Simulation summary

r²SCAN run on Ag2Au4Zn9 (P-3m1) finished: real part of the relative permittivity at 633 nm = -19, imaginary part of the dielectric constant at a wavelength of 633 nm = 23
r²SCAN run on Al5Hf2Pd2Ti (P4/mbm, No. 127) finished: real part of the relative permittivity at 633 nm = -1.1, imaginary part of the dielectric constant at a wavelength of 633 nm = 22
r²SCAN run on AlRhZn2 (I4/mmm, No. 139) finished: real part of the relative permittivity at 633 nm = 3.4, imaginary part of the dielectric constant at a wavelength of 633 nm = 13
r²SCAN run on AlMn2 (I4/mmm, No. 139) finished: real part of the relative permittivity at 633 nm = 2.4, imaginary part of the dielectric constant at a wavelength of 633 nm = 18
r²SCAN run on AsC2GaNb4 (P-6m2, No. 187) finished: real part of the relative permittivity at 633 nm = 4.3, imaginary part of the dielectric constant at a wavelength of 633 nm = 21
r²SCAN run on Au4BaSn (Cmcm, No. 63) finished: real part of the relative permittivity at 633 nm = -8.3, imaginary part of the dielectric constant at a wavelength of 633 nm = 17
r²SCAN run on Ba3CaSn3 (Cmcm, No. 63) finished: real part of the relative permittivity at 633 nm = 7.1, imaginary part of the dielectric constant at a wavelength of 633 nm = 19
r²SCAN run on AlC4Ti8 (I4/m, No. 87) finished: real part of the relative permittivity at 633 nm = 4.7, imaginary part of the dielectric constant at a wavelength of 633 nm = 17
r²SCAN run on GaSiY (I41md, No. 109) finished: real part of the relative permittivity at 633 nm = -0.89, imaginary part of the dielectric constant at a wavelength of 633 nm = 22
r²SCAN run on Ba2Pd2In (Fdd2) finished: real part of the relative permittivity at 633 nm = -4.8, imaginary part of the dielectric constant at a wavelength of 633 nm = 12
r²SCAN run on AgAl2MgSr (Imm2, No. 44) finished: real part of the relative permittivity at 633 nm = -1.5, imaginary part of the dielectric constant at a wavelength of 633 nm = 23
r²SCAN run on AuSn3Sr2 (Fmmm, No. 69) finished: real part of the relative permittivity at 633 nm = 3.8, imaginary part of the dielectric constant at a wavelength of 633 nm = 25
r²SCAN run on TaMnNi2 (P4/mmm) finished: real part of the relative permittivity at 633 nm = 10, imaginary part of the dielectric constant at a wavelength of 633 nm = 29
r²SCAN run on Ca2GePPt6 (Pmmn, No. 59) finished: real part of the relative permittivity at 633 nm = 0.09, imaginary part of the dielectric constant at a wavelength of 633 nm = 16
r²SCAN run on Au6BaPd6 (Immm, No. 71) finished: real part of the relative permittivity at 633 nm = -4.9, imaginary part of the dielectric constant at a wavelength of 633 nm = 14
r²SCAN run on Ag3Ga8Mg2 (C2/m, No. 12) finished: real part of the relative permittivity at 633 nm = -20, imaginary part of the dielectric constant at a wavelength of 633 nm = 30